Simulation summary

O interstitial in low-density amorphous InGaZnO₄ (5.53 g/cm³), charge -2, as an oxide ion, with O bonded to Ga at 1.90 Å, In at 2.03 Å, In at 2.11 Å | r2SCAN (remark: a learned potential made the glass) | highest harmonic LVM wavenumber of the defect in a rigid host: 656 cm⁻¹ | Bader partial charge on that oxygen: -1.30 e
water molecule taken up intact or as two OH groups by an amorphous oxide of indium, gallium and zinc in the atomic ratio 1:3:2, charge 0, as two hydroxyls, with O bonded to Ga at 1.86 Å, Zn at 1.94 Å, and O bonded to Ga at 1.87 Å | r2SCAN (remark: a learned potential made the glass) | highest harmonic LVM wavenumber of the defect in a rigid host: 3392 cm⁻¹ | average Bader charge of those O atoms: -1.29 e